Calculated properties

Calculations on I_Se (next to 2 Cu and 3 Sc) in monoclinic scandium copper selenide ScCuSe2 (P2/m, monoclinic) (substitution level 1/16) with r²SCAN (remark: doubtful: it includes the strain energy of another functional's geometry) yield a ΔE_sub of 1.4 eV. With r²SCAN, we obtain for a (010) slab of orthorhombic cobalt nickel telluride CoNi2Te2 (Ibam, orthorhombic) (20.7 Å thick) a γ_surf of 0.4 J m-2. Calculations on Cu substituting for Au in HfAuIn (Cmcm) (1 in 10) with BLYP yield a mean density of states in a window of roughly ±0.4 eV centred on EF of 0.398 states/eV per atom. Calculations on the (100) surface of Ag2InBS4 (I-4) (11.1 Å film) with HISS yield a calculated direct gap Eg,dir of 2.908 eV. With TM, we obtain for the (001) surface of MoAl4 (I4/m) (10.5 Å film) (remark: doubtful: it includes the strain energy of another functional's geometry) a γ_surf of 2.1 J m-2. Calculations on monoclinic lithium gold sulfide LiAuS2 (C2/m, monoclinic) with GGA-PBEsol yield a bulk elastic modulus of 46 GPa. Calculations on V_Mo^{×} in rhombohedral titanium molybdenum carbide Ti3MoC4 (R-3m, rhombohedral) (periodic cell with 32 atoms) with GGA-PBEsol yield a mean density of states in a window of roughly ±0.4 eV centred on EF of 0.278 states/eV per atom. With HSE, we obtain for orthorhombic Y2CrFe3Co2C2 (Fmmm, orthorhombic) (remark: doubtful: the cell isn't fully relaxed) a formation energy of 0.1 eV per atom. With HSE, we obtain for V substituting for Ni in LaNiO3 (R-3c) (1 in 8) (remark: doubtful) a total spin magnetic moment of the cell of 3 μ_B and a maximum atom-resolved spin moment of 1.647 μ_B. With RS-DDH, we obtain for tetragonal barium lead copper oxide BaPbCu4O4 (I-4m2, tetragonal) a calculated band gap of 2.4 eV. With r2SCAN+SOC, we obtain for In_Pd (site 3 of 3) in monoclinic Pd5Sn intermetallic (C2/m, monoclinic) (substitution level 1/30) (remark: doubtful: it includes the strain energy of another functional's geometry) a ΔE_sub of -0.6 eV. Calculations on a (001) slab of tetragonal tantalum titanium oxide TaTi2O6 (P42/mnm, tetragonal) (8.9 Å thick) with PBEsol+SOC yield a net magnetization of 0.1 μB per atom. Calculations on monoclinic AsSe2 (C2/m, monoclinic) with HSE06+D3 yield a calculated band gap of 1.2 eV. With r2SCAN+rVV10, we obtain for Fe substituting for Al in In2AlAs3 (P21) (1 in 4) a calculated energy gap between occupied and unoccupied states of 0.192 eV. With HSE, we obtain for a zinc-on-boron substitution in tetragonal B2CS (I-42d) (1 in 32) a calculated largest spacing between adjacent energy levels near the Fermi level of 1.817 eV. With WC, we obtain for a (100) slab of tetragonal silver indium gallium telluride Ag2InGaTe4 (I-42m, tetragonal) (6.3 Å thick) (remark: doubtful: it includes the strain energy of another functional's geometry) a γ_surf of 0.5 J m-2.